| formula | case | theory | remark | result |
|---|---|---|---|---|
| bare Rh(111) | Cl atom (bonded to 3 Rh of the surface; one of 2 alike) of reacted GaCl3 (split into ClGa (on Rh) and 2 × Cl (on Rh)), coverage 1.01 per nm² | r2SCAN ΔSCF on r2SCAN+rVV10 geometries | its lab check passed, but had no case like this; other products may be lower | Cl 2p3/2 binding energy (referenced to the Fermi level, calibrated to one measured line) 198.61 eV |
| clean (0001) face of Al2O3 in the alpha phase | Cl atom (in Cl2OW; bonded to W, and to Al of the surface) of reacted WOCl4 (split into Cl2OW (on Al and O) and 2 × Cl (on Al)), adsorbed at a surface density of 0.73 × 10¹⁴ per cm² | r2SCAN ΔSCF on r2SCAN+rVV10 geometries | its lab check passed, but had no case like this; other products may be lower | Cl 2p3/2 BE (vs. E_vac of the adsorbate-free surface, one-point calibration to experiment) 205.00 eV |